{"formula": "Ca2HfPtO6", "sg": "C2/m, No. 12", "xc": "PBEsol", "volume [Å^3/atom]": 11.8}
{"formula": "VS2", "case": "two-dimensional crystal, uniaxially strained by +1.5% along a shortest lattice vector", "xc": "PBEsol", "electronic density of states near the Fermi level (within about 0.2 eV) [states/eV per atom]": 0.532, "spin polarization P close to the Fermi level [%]": -14.38, "largest atomic spin magnetic moment [μ_B]": 0.705, "strain energy per atom [meV/atom]": 1.597, "uniaxial stress (tension positive) [N/m]": 1.358}
{"formula": "ZnLi", "sg": "Pm-3m, No. 221", "xc": "PET-MAD-S 1.6 (machine-learned potential)", "elastic constant C11 [GPa]": 34.03, "elastic constant C12 [GPa]": 37.23, "elastic constant C44 [GPa]": 44.83}
{"formula": "Bi3SbTe6", "case": "sheet, +3.2% biaxial strain in its plane", "xc": "LDA", "strain energy per atom [meV/atom]": 15.54, "mean in-plane 2D stress (positive = tensile) [N/m]": 2.260}
{"formula": "YGa4AlN6", "sg": "P3m1, No. 156", "xc": "PET-MAD-S 1.6 (machine-learned potential)", "volume [Å^3/atom]": 12.2}
{"formula": "AgAu2", "sg": "Cmcm, No. 63", "case": "ε_biax = +1% in the (001) plane", "xc": "EAM (force field)", "strain energy per atom [meV/atom]": 0.858, "mean biaxial stress (tension positive) [GPa]": 0.794}
{"formula": "MgAg2", "sg": "Cmcm, No. 63", "xc": "PBEsol", "electronic density of states near the Fermi level (within about 0.2 eV) [states/eV per atom]": 0.324}
{"formula": "ZrSiO4", "sg": "Cmmm, No. 65", "xc": "HSE06", "calculated direct gap Eg,dir [eV]": 3.078}
{"formula": "Bi5SbS9", "case": "sheet, +1% biaxial strain in its plane", "xc": "HSE03", "calculated direct gap Eg,dir [eV]": 1.426}
{"formula": "In2AlGaAs4", "sg": "Pm, No. 6", "case": "ε_biax = +1.5% in the (010) plane", "xc": "PET-OMat-S (machine-learned potential)", "volume [Å^3/atom]": 27.1}
{"formula": "WMoGeSi3", "sg": "Cm, No. 8", "case": "ε_biax = +3% in the (001) plane", "xc": "PBEsol", "electronic density of states near the Fermi level (within about 0.2 eV) [states/eV per atom]": 0.169, "strain energy per atom [meV/atom]": 35.38, "mean biaxial stress (tension positive) [GPa]": 12.93}
{"formula": "Ti2CN", "sg": "R-3m", "case": "at 7.5 GPa", "xc": "optB86b-vdW", "electronic density of states near the Fermi level (within about 0.2 eV) [states/eV per atom]": 0.318, "average electron speed at the Fermi level [10⁵ m/s]": 6.177}